Simulation summary

Q: What does r2SCAN meta-GGA give for the Zr6TiBi2 (10-10) surface [P-62m, hexagonal] (Zr termination above Bi)?
A: The work function is 3.59 eV.

Task: estimate the r2SCAN+rVV10 result for the ordered In0.75Al0.25Sb (101) surface [I-42m, tetragonal] (In termination above Sb).
Answer: work function 4.77 eV

Q: What does r2SCAN meta-GGA give for the Hf2Pd2InSb (001) surface [I-42d, tetragonal] (Hf2InSb termination above 2 Pd)?
A: The work function is 3.86 eV.

Task: estimate the r2SCAN meta-GGA result for the ScMgAu2Si2 (10-10) surface [P-6m2, hexagonal] (Mg (out of ScMg) termination above 2 Au).
Answer: work function 3.39 eV

Q: What does r2SCAN meta-GGA give for the Ba4Zn3Al (001) surface [Pmm2, orthorhombic] (Ba termination above Zn)?
A: The work function is 1.91 eV.

Task: estimate the r2SCAN+rVV10 result for the SrZn2Sb2 (0001) surface [P-3m1, trigonal] (Zn termination above Sb).
Answer: work function 4.59 eV

Task: estimate the r2SCAN meta-GGA result for the Zr4RhIr (110) surface [I422, tetragonal] (half a plane of Zr termination above Zr).
Answer: work function 3.08 eV

Q: What does r2SCAN meta-GGA give for the LaMgPdGe2 (001) surface [I-4m2, tetragonal] (half a plane of La termination above Ge)?
A: The work function is 2.58 eV.

Task: estimate the r2SCAN meta-GGA result for the La2Pd4P3 (001) surface [I-4m2, tetragonal] (2 Pd termination above P).
Answer: work function 4.21 eV

Q: What does r2SCAN meta-GGA give for the Fe5CoGe6 (010) surface [P2/m, monoclinic] (Fe5CoGe2 termination above 4 Ge)?
A: The work function is 4.98 eV.

Q: What does r2SCAN meta-GGA give for the Mo5B2P (101) surface [I4/mcm, tetragonal] (half a plane of Mo termination above P)?
A: The work function is 4.20 eV.

Task: estimate the r2SCAN meta-GGA result for the ZrPd2 (001) surface [I4/mmm, tetragonal] (Pd termination above Zr).
Answer: work function 4.49 eV

Task: estimate the r2SCAN meta-GGA result for the (112) surface of LaNi2B2C [I4/mmm] (ending in B over LaNi2C).
Answer: work function 3.43 eV

Task: estimate the r2SCAN meta-GGA result for the (011) surface of SrZn2AlGe [Imm2] (ending in half a plane of Sr over Zn).
Answer: work function 2.40 eV

Q: What does r2SCAN meta-GGA give for the Sr2Pt3ZnGe4 (100) surface [P-4m2, tetragonal] (SrPt2Ge2 termination above SrPtZnGe2)?
A: The work function is 3.91 eV.

Q: What does r2SCAN meta-GGA give for the Sr2Pt2In (001) surface [C2/c, monoclinic] (half a plane of In termination above Sr)?
A: The work function is 2.85 eV.

Q: What does r2SCAN+rVV10 give for the Sr5Bi3 (10-11) surface [P63/mcm, hexagonal] (SrBi termination above Sr)?
A: The work function is 3.14 eV.

Q: What does r2SCAN meta-GGA give for the Y5Ir3 (110) surface [P4/ncc, tetragonal] (2 Y termination above Ir)?
A: The work function is 2.94 eV.

Task: estimate the r2SCAN meta-GGA result for the (111) surface of Ti2Ni [Fd-3m] (ending in Ni over 3 Ti).
Answer: work function 3.83 eV

Q: What does r2SCAN meta-GGA give for the V2Fe3Ge2 (01-12) surface [R3m, rhombohedral] (half a plane of Fe termination above 2 Ge)?
A: The work function is 4.76 eV.

Task: estimate the r2SCAN meta-GGA result for the Ta14AuS2 (01-12) surface [R-3, rhombohedral] (Ta termination above Ta).
Answer: work function 3.95 eV

Task: estimate the r2SCAN meta-GGA result for the CaCo2P2 (001) surface [I4/mmm, tetragonal] (Ca termination above P).
Answer: work function 2.82 eV

Task: estimate the r2SCAN meta-GGA result for the Na2Ti2Sb2O (101) surface [I4/mmm, tetragonal] (half a plane of Na termination above TiO).
Answer: work function 2.28 eV

Task: estimate the r2SCAN meta-GGA result for the Y2FeGaC (100) surface [P4/mmm, tetragonal] (YFeC termination above YGa).
Answer: work function 3.13 eV

Task: estimate the r2SCAN meta-GGA result for the (110) surface of GdMn4Al8 [I4/mmm] (ending in half a plane of Mn over 2 Al).
Answer: work function 4.10 eV

Q: What does r2SCAN meta-GGA give for the orthorhombic CoSe2 (110) surface (half a plane of Se termination above Se and 2 Co)?
A: The work function is 5.27 eV.

Task: estimate the r2SCAN meta-GGA result for the Mn3Al9Si (0001) surface [P63/mmc, hexagonal] (Si termination above 3 Al).
Answer: work function 4.49 eV

Task: estimate the r2SCAN meta-GGA result for the CePtAl2 (010) surface [Cmcm, orthorhombic] (Ce termination above 2 Al).
Answer: work function 2.24 eV

Q: What does r2SCAN meta-GGA give for the Tm2Mn3Si5 (100) surface [P4/mnc, tetragonal] (Mn termination above Tm)?
A: The work function is 4.02 eV.

Task: estimate the r2SCAN meta-GGA result for the Cr2C (101) surface [Pnnm, orthorhombic] (Cr termination above C).
Answer: work function 4.20 eV

Task: estimate the r2SCAN meta-GGA result for the (0001) surface of YMn6Ge6 [P6/mmm] (ending in Ge over 3 Mn).
Answer: work function 4.66 eV

Q: What does r2SCAN meta-GGA give for the NaLi2Ru6O12 (11-20) surface [P-6, hexagonal] (Li (out of NaLi2) termination above O)?
A: The work function is 5.05 eV.